Calculated properties

Compound & Case & Functional & Remark & IAO-derived net atomic charge q(Si) in the ground state [e] \\
\hline
Si(001) with an overlayer of SiO$_{2}$ (model 3) & Si atom (bonded to 1 F at 1.61 Å and 3 Si at 2.33 to 2.35 Å; bonded to the added F; 1.0 Å into the Si from the interface) at a Si dangling bond (backed by three Si, a model of the Pb1 centre) with added F (charge 0; 0.2 Å into the Si from the interface) in a stack & hybrid DFT (HSE06) & one small model of the interface & 0.53 \\